First-principles data

InGaZnO4 (amorphous, low density, 4.75 g/cm³), In atom (bonded to 6 O; to 5 O without the defect; 3.99 Å from the defect) at interstitial H (charge -1; as H on metal; nearest metals Zn at 1.7 Å, In at 2.2 Å, In at 2.2 Å, Ga at 2.9 Å and In at 3.3 Å) by r2SCAN (remark: such values missed their lab check, which had only other elements; a learned potential made the glass; usually not the lowest form at this charge; includes a lasting rearrangement of the glass) => ¹¹⁵In NMR quadrupolar coupling parameter C_Q 284 MHz, EFG tensor asymmetry 0.34